a-In-Zn-O (cation ratio In:Zn = 1:3) (undefected) was studied in r2SCAN with semicore states (remark: such values missed their lab check, which had only other elements; a learned potential made the glass), where its per-sample mean magnitude of the ¹¹⁵In nuclear quadrupole coupling constant C_Q, averaged across 7 quenched samples equals 206 MHz, its average absolute indium-115 quadrupole coupling constant C_Q (smallest of 7 quenched samples) equals 193 MHz, its mean absolute ¹¹⁵In quadrupolar coupling constant C_Q (maximum of 7 quenched samples) equals 220 MHz and its 1σ scatter of the mean absolute C_Q = e²qQ/h of ¹¹⁵In over 7 quenched samples equals 9 MHz.